The (0001) surface of BiGaTeO6 (P312) was studied in PBEsol, where its surface formation energy equals 0.74 J/m^2.

The (100) surface of Ag2SnTe2Se (Cmc21) was studied in r2SCAN+rVV10, where its surface formation energy equals 0.25 J/m^2.

Within r²SCAN, the (100) surface of ZrSiO4 (I41/amd) is found to have a surface formation energy of 1.08 J/m^2.

Within r2SCAN+rVV10, the (110) surface of Ca5Al2As6 (Pbam) is found to have a surface formation energy of 0.88 J/m^2.

Within r²SCAN, the (110) facet of RbSrNb2O6 (P4/mmm) is found to have a surface formation energy of 1.02 J/m^2.

Within r2SCAN+rVV10, the (110) facet of K3SbS3 (P2_13) is found to have a surface formation energy of 0.34 J/m^2.

The (010) facet of NaLu2F7 (Cmm2) was studied in r²SCAN, where its surface formation energy equals 0.40 J/m^2.

Within r²SCAN, the (101) facet of NaAu2Ga (Pnma) is found to have a surface formation energy of 0.57 J/m^2.

The (101) facet of PuPd8 (I4/mmm) was studied in r²SCAN, where its surface formation energy equals 1.63 J/m^2.

The (001) facet of AgCuCdSiS4 (I-4) was studied in r²SCAN, where its surface formation energy equals 0.35 J/m^2.

Within r²SCAN, the (111) surface of ScNi2 (Fd-3m) (no spin) is found to have a surface formation energy of 2.10 J/m^2.

Within r²SCAN, the (10-2) facet of Sr2Ga2TaSbO10 (P2/c) is found to have a surface formation energy of 1.26 J/m^2.

Within PBEsol, the (21-30) surface of Sm3TiSb5 (P63/mcm) is found to have a surface formation energy of 0.76 J/m^2.

Within r²SCAN, the (100) facet of Y3In5O12 (Ia-3d) (remark: may be polar) is found to have a surface formation energy of 1.36 J/m^2.

Within r2SCAN+rVV10, the (111) facet of MnP-type PdGe is found to have a surface formation energy of 1.38 J/m^2.

Within r²SCAN, the (10-10) facet of Al3O3N (R-3m) is found to have a surface formation energy of 2.14 J/m^2.

The (11-1) facet of K4ThO4 (P-1) was studied in r²SCAN (remark: perhaps lowered by a distortion), where its surface formation energy equals 0.36 J/m^2.

The (101) facet of ZrRhCu2 (Pmmn) was studied in r2SCAN+rVV10, where its surface formation energy equals 2.23 J/m^2.

Within r²SCAN, the (101) facet of MgSb (P4/nmm) is found to have a surface formation energy of 0.17 J/m^2.

Within r²SCAN, the (10-1) facet of Y3AsSe2 (C2/m) is found to have a surface formation energy of 0.65 J/m^2.

Within r²SCAN, the (201) facet of AlTi2O5 (C2/m) is found to have a surface formation energy of 1.13 J/m^2.

The (0001) facet of Zr2Al3C4 (P6_3/mmc) was studied in r²SCAN, where its surface formation energy equals 1.71 J/m^2.

Within r²SCAN, the (11-1) facet of Hf3SnO8 (P1) is found to have a surface formation energy of 1.35 J/m^2.

Within r²SCAN, the (211) facet of Zr4FePt (I422) is found to have a surface formation energy of 1.78 J/m^2.

Within r²SCAN, the (11-1) facet of Zn2Si2AsP3 (C2) is found to have a surface formation energy of 0.92 J/m^2.

The (100) facet of Rb2Cd2Si2O7 (C2/c) was studied in r2SCAN+rVV10, where its surface formation energy equals 0.64 J/m^2.

The (111) surface of InN (F-43m) was studied in r²SCAN, where its surface formation energy equals 2.17 J/m^2.

The (101) facet of Sc3Ti2N4 (C2/m) was studied in r²SCAN, where its surface formation energy equals 1.70 J/m^2.

Within r²SCAN, the (11-20) facet of In3VO6 (R-3) is found to have a surface formation energy of 0.99 J/m^2.

The (001) facet of BiInTa2O8 (P-1) was studied in r2SCAN+rVV10, where its surface formation energy equals 0.97 J/m^2.

The (001) facet of Ba3Ag3Cd8 (Immm) was studied in r²SCAN, where its surface formation energy equals 0.56 J/m^2.

The (0001) surface of LuMgAg (P-62m) was studied in r²SCAN, where its surface formation energy equals 1.12 J/m^2.